diamond cubic Si [Fd-3m], vacancy of Si next to interstitial O, net spin 1 μB at charge +1 and 0 μB at charge 0 by HSE06 (remark: a lower electronic state was found; other motions may carry the capture; one vibration describes it poorly; from an extrapolated curve; such barriers missed their lab check, and real ones can be far lower) -> Marcus capture barrier (electron capture at charge +1) 0.15 eV
α-cristobalite SiO2(101) slab bearing 4.9 NH2 per square nanometer of surface, band of the antisymmetric C-H stretch of CH3 bonded to Si (6 modes per cell) at the reacting site after the step N-H* + SiMe3(NMe2) → N-SiMe3* + HNMe2, lateral cell size 1.6 nm² by rev-vdW-DF2 (remark: such values missed their lab check in r2SCAN+rVV10; one of several forms of this termination; the product may have lower forms) -> harmonic wavenumber (intensity-weighted mean) 3008 cm-1